{"formula": "Re4Os2Ir", "sg": "Cmcm", "xc": "r²SCAN, with independent particles", "extinction coefficient k of the film at 365 nm": 3.99, "thin-film refractive index (n) at λ = 365 nm": 4.27}